HSE run on α-Al2O3 (R-3c), (H_i–Cl_O) defect complex, charge +1, spin 1/2, about C1 symmetry, nucleus: Cl with 4 Al at 2.14 to 2.26 Å, part of the defect, 3.64 Å from the atom with the most spin (remark: this charge is never the stable one) finished: ³⁵Cl quadrupole coupling constant = 13.6 MHz, nuclear quadrupole coupling asymmetry η = 0.65, net unpaired spin inside the atomic Voronoi polyhedron = 0.000 electrons
DD-PBE0 on HSE06 geometries run on cubic diamond (C), Cl_C, charge -2, spin 1/2, about Cs symmetry, nucleus: Cl with 3 C at 1.73 to 2.06 Å, part of the defect, 2.06 Å from the atom with the most spin finished: ³⁵Cl quadrupole coupling constant = -65.5 MHz, net unpaired spin inside the atomic Voronoi polyhedron = 0.195 electrons
DD-PBE0 on HSE06 geometries run on monoclinic ZrO2, (V_O–Cl_O) defect complex, charge -2, spin 1/2, on the O site with 4 Zr at a mean 2.21 Å and the O site with 3 Zr at a mean 2.09 Å, about C1 symmetry, nucleus: Cl with 3 Zr at 2.41 to 2.59 Å and 3 O at 2.67 to 2.73 Å, part of the defect, 4.38 Å from the atom with the most spin finished: ³⁵Cl quadrupole coupling constant = 8.56 MHz, net unpaired spin inside the atomic Voronoi polyhedron = 0.010 electrons
HSE run on wurtzite AlN (P6_3mc), Cl_N, charge +1, spin 1/2, about Cs symmetry, nucleus: Cl with 4 Al at 2.28 to 2.46 Å, part of the defect, 2.46 Å from the atom with the most spin finished: ³⁵Cl quadrupole coupling constant = 5.21 MHz, nuclear quadrupole coupling asymmetry η = 0.69, net unpaired spin inside the atomic Voronoi polyhedron = 0.001 electrons
HSE run on 4H-SiC (P63mc), Cl on C's site, 4H polytype, charge 0, spin 1/2, on the hexagonal site of C, about Cs symmetry, nucleus: Cl with 3 Si at 2.20 to 2.51 Å, part of the defect, 2.51 Å from the atom with the most spin finished: ³⁵Cl quadrupole coupling constant = 19.9 MHz, nuclear quadrupole coupling asymmetry η = 0.82, net unpaired spin inside the atomic Voronoi polyhedron = 0.017 electrons, s-orbital spin population in the atom's PAW sphere = 0.004 electrons, p-orbital spin population in the atom's PAW sphere = 0.008 electrons, integrated d spin density inside the atomic PAW sphere = 0.001 electrons
DD-PBE0 on HSE06 geometries run on zinc-blende GaAs, Cl_As, charge +1, spin 1/2, about C3v symmetry, nucleus: Cl with 3 Ga at 2.58 to 2.60 Å, part of the defect, 3.04 Å from the atom with the most spin (remark: this charge is never the stable one) finished: ³⁵Cl quadrupole coupling constant = 21.5 MHz, net unpaired spin inside the atomic Voronoi polyhedron = 0.071 electrons